{"formula": "orthorhombic PtNiO₄", "sg": "Cmmm", "case": "at a temperature of 600 K", "xc": "r2SCAN+U", "lattice thermal conductivity (kL) [W m-1 K-1]": 15, "lattice thermal conductivity κ_pure of isotopically pure material [W m-1 K-1]": 15, "lattice thermal conductivity at a crystallite size of 100 nm [W m-1 K-1]": 11, "lattice thermal diffusivity [mm²/s]": 4.2, "CV per unit volume [MJ/(m³ K)]": 3.63, "specific-heat-weighted anharmonic phonon linewidth in percent of frequency": 1.8}
{"formula": "monoclinic Ta₂La₂O₇F₂", "sg": "C2/m", "xc": "r²SCAN", "mean La on-site force constant [N/m]": 193, "mean Ta on-site force constant [N/m]": 541, "mean O on-site force constant [N/m]": 217, "mean F on-site force constant [N/m]": 72}
{"formula": "rhombohedral LuCsS₂", "sg": "R3̄m", "xc": "r2SCAN+rVV10 and r2SCAN", "main Raman peak position [cm⁻¹]": 219, "integrated intensity of the strongest Raman line as a percentage of the total": 86, "differential Raman cross section per unit volume of the strongest line [×10⁻⁹ per cm per sr]": 98, "total Raman scattering efficiency S [×10⁻⁹ per cm per sr]": 110, "average high-frequency dielectric constant ε∞": 4.77}
{"formula": "orthorhombic BaSbO₂Cl", "sg": "Cmcm", "xc": "r²SCAN", "per-axis rms displacement of Ba atoms from equilibrium at 298 K [Å]": 0.099, "per-axis rms displacement of Sb atoms from equilibrium at 298 K [Å]": 0.089, "per-axis rms displacement of O atoms from equilibrium at 298 K [Å]": 0.106, "per-axis rms displacement of Cl atoms from equilibrium at 298 K [Å]": 0.129}
{"formula": "orthorhombic ZnBaOSe", "sg": "Cmcm", "xc": "r²SCAN", "low-frequency dielectric constant": 19.0}
{"formula": "CaRu2P2", "sg": "I4/mmm", "xc": "r2SCAN with spin–orbit coupling", "remark": "The undoped crystal's own electrons and holes change the coefficient by 10 μV/K or more up to 10²¹ per cm³ at 300 K, up to 10²¹ at 600 K and up to 10²¹ at 900 K, and the second set's often at heavier doping and lower temperature too. Those values, of which some even have their sign reversed, hang on the overlap, and on giving electrons and holes the same relaxation time. r2SCAN can close a real gap. HSE06 gives these bands no gap", "Seebeck coefficient α at 300 K without doping [uV/K]": -1, "Seebeck coefficient α at 600 K without doping [uV/K]": -2, "Seebeck coefficient α at 900 K without doping [uV/K]": -2}
{"formula": "tetragonal CsF₂", "sg": "I4/mmm", "xc": "r²SCAN", "per-axis rms displacement of Cs atoms from equilibrium at 298 K [Å]": 0.157, "per-axis rms displacement of F atoms from equilibrium at 298 K [Å]": 0.190}
{"formula": "orthorhombic TaLaO₄", "xc": "r²SCAN", "rate of change of the top mode's frequency with pressure [cm-1/GPa]": 2.3, "mode Grüneisen parameter γ(ω_max)": 0.36, "lowest Grüneisen parameter among modes from 50 cm-1 upward": -0.32, "bulk modulus [GPa]": 127}
{"formula": "NaClO4·2H2O", "sg": "P-1", "xc": "r2SCAN+rVV10 and r2SCAN", "main Raman peak position [cm⁻¹]": 944, "integrated intensity of the strongest Raman line as a percentage of the total": 27, "differential Raman cross section per unit volume of the strongest line [×10⁻⁹ per cm per sr]": 66, "total Raman scattering efficiency S [×10⁻⁹ per cm per sr]": 240, "average high-frequency dielectric constant ε∞": 2.09}
{"formula": "rhombohedral GeSb₂Te₄", "sg": "R3m", "case": "holes", "xc": "HSE06 with spin–orbit coupling", "Seebeck coefficient α for a doping density of 1e+18/cm³ at 900 K [uV/K]": 18, "Seebeck coefficient α for a doping density of 1e+19/cm³ at 900 K [uV/K]": 30, "Seebeck coefficient α for a doping density of 1e+20/cm³ at 900 K [uV/K]": 96, "Seebeck coefficient α for a doping density of 1e+21/cm³ at 900 K [uV/K]": 59}
{"formula": "triclinic Ta₂Sr₆O₁₁", "sg": "P1", "xc": "r²SCAN", "remark": "signs depend on the cell's orientation", "piezoelectric charge coefficient d31 [pC/N]": -0.3, "piezoelectric charge coefficient d32 [pC/N]": 0.5, "piezoelectric charge coefficient d33 [pC/N]": -0.2, "piezoelectric charge coefficient d34 [pC/N]": 0.1, "piezoelectric charge coefficient d35 [pC/N]": 0.9, "piezoelectric charge coefficient d36 [pC/N]": -0.6}
{"formula": "orthorhombic CrCuSrS₃", "sg": "Cmcm", "xc": "r²SCAN", "per-axis rms displacement of Sr atoms from equilibrium at 0 K [Å]": 0.045, "per-axis rms displacement of Cu atoms from equilibrium at 0 K [Å]": 0.049, "per-axis rms displacement of Cr atoms from equilibrium at 0 K [Å]": 0.044, "per-axis rms displacement of S atoms from equilibrium at 0 K [Å]": 0.050}
{"formula": "SbO2F", "sg": "C2/c", "case": "at 600 K", "xc": "r²SCAN", "frequency ω at which the normalized cumulative κL reaches 50% [cm⁻¹]": 81, "frequency ω at which the normalized cumulative κL reaches 90% [cm⁻¹]": 193}
{"formula": "hexagonal La(OH)3", "sg": "P63/m", "case": "electrons", "xc": "r2SCAN with spin–orbit coupling", "Seebeck coefficient α for a doping density of 1e+18/cm³ at 600 K [uV/K]": -525, "Seebeck coefficient α for a doping density of 1e+19/cm³ at 600 K [uV/K]": -328, "Seebeck coefficient α for a doping density of 1e+20/cm³ at 600 K [uV/K]": -149, "Seebeck coefficient α for a doping density of 1e+21/cm³ at 600 K [uV/K]": -39}
{"formula": "monoclinic MgPTe₃", "sg": "C2/m", "case": "electrons", "xc": "r2SCAN with spin–orbit coupling", "remark": "The undoped crystal's own electrons and holes change the coefficient by 10 μV/K or more up to 10¹⁸ per cm³ at 900 K, and the second set's often at heavier doping and lower temperature too. Those values hang on the gap, and on giving electrons and holes the same relaxation time. r2SCAN usually makes a gap too narrow. HSE06 gives these bands a gap of 1.44 eV", "maximum S²σ/τ at 300 K for abs(S) ≥ 100 μV/K [×10¹⁰ W/(m K² s)]": 8.6}
{"formula": "double perovskite MoErSr₂O₆", "xc": "r2SCAN+U", "rms vibrational amplitude of Mo in the a direction at 298 K [Å]": 0.055, "rms displacement of Mo along the b axis at 298 K [Å]": 0.057, "root-mean-square displacement of molybdenum along the c axis at 298 K [Å]": 0.056, "rms vibrational amplitude of O in the a direction at 298 K [Å]": 0.090, "rms displacement of O along the b axis at 298 K [Å]": 0.094, "root-mean-square displacement of oxygen along the c axis at 298 K [Å]": 0.093}